DFT results

Crystal	Space group	Theory	Maximum longitudinal piezoelectric stress coefficient [C/m²]	d$_{33}$,max [pC/N]	Maximum longitudinal piezoelectric voltage coefficient [mV m/N]	Maximum shear-mode piezoelectric charge coefficient [pC/N]	Hydrostatic piezoelectric charge coefficient [pC/N]	max. k_t² [%]
NbOCl$_{2}$	#5	r²SCAN+rVV10	5.51	30.4	88.7	31.0	16.7	48.3